compound; system; functional; remark; anharmonic wavenumber (Morse estimate) [cm-1]
SiO2(101) (α-cristobalite, 4.9 single silanols/nm²); band of the O-H stretch of weakly hydrogen-bonded OH bonded to Si (one mode per cell) at the reacting site after the step Y-O-H* + HfCl4 → Y-O-HfCl3* + HCl (earlier: YCp3 binds at O-H and loses Cp as CpH, then H2O replaces the grafted group's Cp with OH, releasing CpH (twice)), 1.6 nm² cell; r2SCAN+rVV10; "such values missed their lab check in r2SCAN+rVV10; one OH had gained or lost an atom beforehand, which the equation doesn't show; the product may have lower forms; rough for a hydrogen-bonded group"; 3560